{"formula": "reaction Ru(C6H6)(tmm)(g) + 8 N2O(g) → Ru(s) + C6H6(g) + 4 CO2(g) + 3 H2(g) + 8 N2(g)", "case": "tmm: trimethylenemethane", "xc": "ωB97M(2) with measured sublimation enthalpies", "remark": "the same calculation in ωB97M-V missed its lab check", "heat of reaction at 298 K (ΔH) [eV]": -24.82}
{"formula": "Mo(110), with half a layer of O in threefold hollows (2×1)", "case": "surface Mo atom (bonded to 2 O and 10 Mo, and to O of the adsorbate; 1.1 Å below the adsorbate-free surface's top heavy atom) beside intact adsorbed AlMe2(OiPr), coverage 0.89 per nm²", "xc": "r²SCAN+rVV10", "remark": "at best metastable, as a reacted form is lower", "shortest Mo-O bond distance [Å]": 2.04, "longest Mo–O bond length [Å]": 2.17, "d_min(Mo–Mo) [Å]": 2.56, "longest Mo–Mo bond length [Å]": 3.20, "r(Mo_surf–O_ads) [Å]": 2.29}